{"compound": "interstitial O in amorphous InGaZnO4", "system": "at a site where it rests at charge 0 as a peroxide ion, with O bonded to In at 2.15 Å, Ga at 2.20 Å, In at 2.30 Å, and O bonded to Ga at 1.95 Å, Zn at 2.13 Å, Fermi level at the conduction band minimum, against ½O2", "method": "HSE", "remark": "a learned potential made the glass; not checked against measurements, and a related check on crystals missed; one site in one model", "energy required to form the defect in charge state 0 [eV]": 0.90}